Calculated properties

According to HSE, orthorhombic CaCdOS (space group Pmm2) has a calculated density of 4.537 g/cm^3, a mean nearest-neighbor separation of 2.355 Å, a lattice parameter a of 3.827 Å, a unit-cell parameter b of 4.493 Å, a lattice parameter c of 8.536 Å and a ⟨d_NN⟩ for Ca of 2.240 Å. According to GGA-PBEsol, Li3SbS4 (space group Pmn21) has a calculated density of 2.614 g/cm^3, a mean nearest-neighbor separation of 2.369 Å, a lattice parameter a of 7.928 Å, a unit-cell parameter b of 6.816 Å, a lattice parameter c of 6.368 Å and an average distance from Li to its 4 nearest neighbors of 2.429 Å. At the HSE level, tetragonal Cs2CaI2Cl2 (space group I4/mmm) shows a calculated density of 3.142 g/cm^3, a mean nearest-neighbor separation of 2.995 Å, a lattice parameter a of 6.257 Å, a lattice parameter c of 17.02 Å, a ⟨d_NN⟩ for I of 3.128 Å and a ⟨d_NN⟩ for Cl of 2.676 Å. According to r²SCAN, monoclinic ordered Sn0.25Ge0.75C (space group Cm) has a calculated density of 4.497 g/cm^3, a mean nearest-neighbor separation of 1.684 Å, a lattice parameter a of 8.359 Å, a unit-cell parameter b of 6.713 Å, a lattice parameter c of 5.488 Å and a conventional unit cell angle β of 112.7 °.